Crystal & Space group & Case & Functional & Remark & Result \\
\hline
Zr2N2Se & P63/mmc & (10-11) surface, 9.2 Å film & DFT-HSE06 & - & calculated smallest direct gap 1.891 eV \\
In3AlSb4 & P3m1 & neutral Sb vacancy (site 4 of 4), 32-atom cell, from the pure elements & PET-OMat-S (machine-learned potential) & - & formation energy 2.24 eV \\
triclinic Pd8PtTe6 & P1, No. 1 & far configuration & DFT-r2SCAN & - & shortest distance between the two Pt atoms 4.603 Å \\
hexagonal Hf3RhPd2Al3 & P-62m, No. 189 & - & DFT-PBEsol & - & lowest optical phonon at the zone centre (negative if imaginary) 98.03 cm⁻¹ \\
trigonal Li2TiN2 & P-3m1, No. 164 & neutral titanium vacancy defect, vs. pure elements, 45 atoms/cell & SevenNet-0 (machine-learned potential) & - & formation energy 6.69 eV \\
monoclinic MnNiSeS3 & Cm, No. 8 & - & PET-OMat-S (machine-learned potential) & doubtful: it includes the strain energy of another functional's geometry & energy of mixing from MnNiS4 and MnNiSe4 in the C2/m structure 5.367 meV/atom \\
hexagonal InGaSeTe & P6_3mc, No. 186 & free-standing 2D crystal, number of layers: 2 & r²SCAN+rVV10 & - & cleavage energy 0.26 J/m2 \\
orthorhombic InGa2As3(110) slab & C222_1, No. 20 & thickness t = 16.5 Å & DFT-r2SCAN & - & ionization energy 4.81 eV \\
monoclinic PdAu3In2 & C2/m, No. 12 & - & DFT-PBEsol & - & elastic Debye temperature 150.5 K \\
Al2Si2O7 & - & (010) film, about 12 Å thick (on the ordered crystal's own axes), with Ga for the outermost Al & DFT-HSE06 & - & electron affinity 2.77 eV \\
Ni3Cu2Al & C2/m & - & HISS & - & calculated band gap 0.00 eV \\
Au2Ag8In & C2/m & (001) surface, 6.2 Å film & AM05 & doubtful: it includes the strain energy of another functional's geometry & surface energy 1.40 J/m2 \\